When niobium zirconium molybdenum silicide (NbZrMo$_{2}$Si$_{8}$) [Amm2] is calculated with r2SCAN+SOC (remark: doubtful: it includes the strain energy of another functional's geometry), the ΔH$_{f}$ is -0.29 eV atom⁻¹.

We ran PBE on tungsten nickel carbide (W$_{6}$Ni$_{6}$C) [Fd$\bar{3}$m] and found that its ΔH$_{f}$ is -0.09 eV atom⁻¹.

We ran PBEsol on Au2NiAg [F-43m] and found that its ΔH$_{f}$ is 0.18 eV atom⁻¹.

We ran LDA on MgCdPI [P3m1] and found that its ΔH$_{f}$ is -0.52 eV atom⁻¹.